{"compound": "SiCl₂(NH₂)(CH₂CH₂CH₃)···SiCl(OSiH₃)₃ product complex formed from SiCl₃(CH₂CH₂CH₃) and Si(NH₂)(OSiH₃)₃ in the gas phase", "system": "singlet; second reactant: a molecular model of an amino group on oxide; surface modeled: silicon oxynitride", "method": "ωB97X-D3(BJ)", "S − S(separated reactants) at 298 K and 1 bar [J/(mol K)]": -200.7, "Hirshfeld charge of the first reactant fragment [e]": 0.01}
{"compound": "an intermediate of the gas-phase ligand exchange RhCl3 + Al(C2H5)3 → Rh(C2H5)Cl2 + Al(C2H5)2Cl", "system": "singlet, with both the old and the new bonds", "method": "ωB97X-D3(BJ)", "remark": "a ground state's spin is unsure", "S − S(separated reactants) at 298 K and 1 bar [J/(mol K)]": -219.9}
{"compound": "product complex for the gas-phase ligand-exchange reaction MoF₅ + Zn(C₂H₅)₂ → Mo(C₂H₅)F₄ + Zn(C₂H₅)F", "system": "spin multiplicity 2", "method": "ωB97X-D3(BJ)", "S − S(separated reactants) at 298 K and 1 bar [J/(mol K)]": -186.3, "d(Mo–H) of the additional bond between the reactants [Å]": 2.34, "Mayer bond order of the extra molybdenum–hydrogen bond connecting the two reactant fragments": 0.13, "F–Zn bond length for the shorter additional bond between the two reactants [Å]": 2.08, "Mayer BO (F-Zn, shorter additional reactant–reactant bond)": 0.24, "r(F-Zn) for the longer additional inter-reactant bond [Å]": 2.19}
{"compound": "prereaction complex for gas-phase formation of Al(HCOO)(CH₃)₂ and CH₄ from Al(CH₃)₃ and HCOOH by protonolysis", "system": "in the singlet electronic state", "method": "ωB97X-D3(BJ)", "S − S(separated reactants) at 298 K and 1 bar [J/(mol K)]": -165.5, "Hirshfeld charge of the first reactant fragment [e]": -0.21}
{"compound": "an intermediate of the gas-phase ligand exchange Ru(CH3)Cp(CO)2 + AlH3 → RuH(CH3)(CO)2 + AlH2Cp", "system": "singlet, with both the old and the new bonds", "method": "ωB97X-D3(BJ)", "S − S(separated reactants) at 298 K and 1 bar [J/(mol K)]": -146.8, "d(Ru–Al) of the additional bond between the reactants [Å]": 2.44, "Mayer bond order of the extra ruthenium–aluminum bond connecting the two reactant fragments": 0.55, "d(Ru–H) of the additional bond between the reactants [Å]": 1.75, "Mayer bond order of the extra ruthenium–hydrogen bond connecting the two reactant fragments": 0.41, "Hirshfeld charge of the first reactant fragment [e]": -0.04}
{"compound": "reactant complex of the gas-phase protolysis Al(CH3CH(CH3)O)(CH3)2 + HCl → Al(CH3)2Cl + CH3CH(CH3)OH", "system": "in the singlet electronic state", "method": "ωB97X-D3(BJ)", "S − S(separated reactants) at 298 K and 1 bar [J/(mol K)]": -143.3, "Hirshfeld charge of the first reactant fragment [e]": 0.11}
{"compound": "an intermediate of the gas-phase ligand exchange RhCl(CO)2 + AlI3 → RhI(CO)2 + AlClI2", "system": "singlet, with both the old and the new bonds", "method": "ωB97X-D3(BJ)", "S − S(separated reactants) at 298 K and 1 bar [J/(mol K)]": -180.5, "Hirshfeld charge of the first reactant fragment [e]": 0.10}
{"compound": "reactant complex of the gas-phase protolysis MoH2Cp2 + CH3OH → MoH2(CH3O)Cp + CpH", "system": "in the singlet electronic state", "method": "ωB97X-D3(BJ)", "S − S(separated reactants) at 298 K and 1 bar [J/(mol K)]": -136.5, "Hirshfeld charge of the first reactant fragment [e]": 0.08}